Calculated properties

[BEEF-vdW] V3Co13 in Amm2, neutral Co antisite on the vanadium site (next to 10 Co and 2 V), 32-atom host supercell, V-rich regime (remark: doubtful: it includes the strain energy of another functional's geometry): defect formation energy = -0.17 eV
[SevenNet-l3i5 (machine-learned potential)] SnSi2As4 in P-42m, neutral As antisite on the Sn site, 28-atom cell, μ_i = μ_i(pure element): defect formation energy = 0.31 eV
[r²SCAN] ordered W0.0625Mo0.9375 in Cmmm, neutral H at an interstitial site, 32-atom host supercell, W-rich regime: defect formation energy = 0.63 eV
[HSE06] MgAg2Ga5 in Pbam, neutral missing Ga atom (next to 4 Ag, 6 Ga and 2 Mg), 32-atom cell, μ_i = μ_i(pure element) (remark: doubtful: it includes the strain energy of another functional's geometry): defect formation energy = 0.11 eV